formula & case & method & remark & result \\
\hline
gas-phase dissociative ionization e⁻ + InMe(OAc) → In(OAc) + CH3⁺ + 2 e⁻ & - & CCSD(T)//ωB97X-D3(BJ) & not checked against measurements & reaction threshold energy from thermochemistry at 0 K 10.49 eV \\
non-crystalline In–Ga–Zn oxide with [In]:[Ga]:[Zn] = 2:2:1 & O atom (neighbours Ga at 1.81 Å (which has 4 O), Zn at 2.00 Å (5 O), In at 2.16 Å (5 O); 2.41 Å from the defect) at interstitial H (charge -1; as H on metal; nearest metals Zn at 1.6 Å, In at 2.1 Å, Ga at 2.7 Å, In at 2.8 Å and In at 3.3 Å) & r2SCAN & not checked against measurements; a learned potential made the glass; usually not the lowest form at this charge; includes a lasting rearrangement of the glass; without the cell's charged background, about 0.2 eV higher per unit of positive charge; with the core hole its sign may differ & initial-state chemical shift of the O 1s binding energy from its mean in the defect-free film -0.59 eV; initial-state chemical shift of the O 1s XPS binding energy from the same atom's defect-free value -0.84 eV \\
monoclinic hafnium(IV) oxide & substitutional Tc on the Hf site, net spin 2 μB at charge +1 and 3 μB at charge 0 & DD-r²SCAN & the host also self-traps holes; such barriers missed their lab check, and real ones can be far lower & Marcus barrier for valence-band hole capture by the 0 charge state 0.07 eV \\
titanium adatom on a single layer of SnO in vacuum, with no substrate & - & rev-vdW-DF2 & the electrons may not be bound; the same atoms are lower as another defect; one charge is never the lowest in HSE06 (negative U); an unsure charge correction; such values missed their lab check & transition level ε(-1/-2) measured from the VBM 3.54 eV; transition level ε(-1/-2) measured down from the CBM -0.50 eV; (-1/-2) charge transition level relative to the vacuum level -2.04 eV \\
non-crystalline In–Ga–Zn oxide with [In]:[Ga]:[Zn] = 2:1:3 & O atom (bonded to 2 In and 2 Zn; 3.31 Å from the defect) at an O vacancy holding one H (charge -1; as H on metal; the missing O was bonded to 1 In, 2 Ga and 1 Zn; nearest metals Ga at 1.3 Å, In at 1.7 Å, Zn at 2.7 Å, Ga at 3.1 Å and Zn at 3.3 Å) & HSE06 on r²SCAN geometries & such values missed their lab check; a learned potential made the glass; metals trap two of the electrons, and in HSE06 such forms are almost never as stable as charge +1; the sign means little, as η is near 1 & nuclear quadrupole coupling constant C_Q of ¹⁷O -2.58 MHz \\
free-standing (111) slab of polar orthorhombic (Pca21) ZrO₂ with 2 cation layers & polar c axis, 46 Å² surface cell with 4 H₂O adsorbed per face and 1 H⁺ moved from the P+ face to the P− face & PBEsol on r²SCAN+rVV10 geometries & not checked against measurements; some molecules are loosely bound and turn easily; sensitive to the arrangement of H & vacuum level on the side the polarization points toward minus that on the opposite side 0.62 eV \\
entrance-channel complex of the gas-phase MoCl₄ + Si₂H₆ → Mo(SiH₃)₂Cl₄ oxidative addition & in the S = 1 spin state & r²SCAN-D4//ωB97X-D3(BJ) & not checked against measurements & enthalpy minus the summed enthalpies of the isolated reactants, all at 298 K -9.2 kJ mol⁻¹ \\
gaseous AlH(OtBu) & name: (tert-butoxo)hydridoaluminium & ωB97M-V//ωB97X-D3(BJ) & - & proportion of Al 3p character in the vertically ionised molecular orbital 34 %; proportion of Al 3s character in the vertically ionised molecular orbital 33 %; proportion of H 1s character in the vertically ionised molecular orbital 14 %; proportion of O 2p character in the vertically ionised molecular orbital 10 %; proportion of the orbital vacated on vertical ionisation lying outside the occupied shells of the free atoms 7 %; RMS radius of the vertically ionized orbital 1.8 Å \\
W_Mo in MoSi₂(112) (tetragonal, Si-terminated, site depth 5.0 Å) & - & r²SCAN+rVV10 on rescaled rev-vdW-DF2 geometries & the same calculation in rev-vdW-DF2 missed its lab check on pure metals & W_Mo defect formation energy with chemical potentials from solid W and solid Mo 0.49 eV \\
amorphous form of InGaZnO₄ & In atom (bonded to 5 O and 1 H; to 6 O without the defect; 1.85 Å from the defect) at interstitial H (charge -1; as H on metal; nearest metals Zn at 1.7 Å, In at 1.8 Å, Ga at 2.9 Å, Zn at 3.0 Å and In at 3.2 Å) & r2SCAN & such values missed their lab check, which had only other elements; a learned potential made the glass; usually not the lowest form at this charge; includes a lasting rearrangement of the glass & ¹¹⁵In NMR quadrupolar coupling parameter C_Q 98 MHz; asymmetry parameter η of the electric field gradient tensor 0.25 \\
Pb adatom on a free-standing 1H-WSe₂ monolayer containing a single top-layer Se vacancy & - & r²SCAN+rVV10 & this method missed its lab check & binding energy at the global-minimum site with respect to the free atom, positive if bound 3.03 eV; transition-state energy for penetration relative to the free atom 4.16 eV; energy of the Pb atom at its global minimum site, bulk Pb as reference 0.07 eV; E_f of the penetration transition state (μ_Pb = bulk Pb) 7.26 eV; energy relative to an adatom on the pristine sheet at its deepest site -2.11 eV; transition-state energy for passing through the sheet, relative to an adatom on the pristine sheet 5.08 eV \\
gas-phase dissociation InCl2(dmae) → InCl2 + dmae & dmae: 2-dimethylaminoethoxo & r²SCAN-D4//ωB97X-D3(BJ) & not checked against measurements & bond cleavage energy at 0 K 3.57 eV \\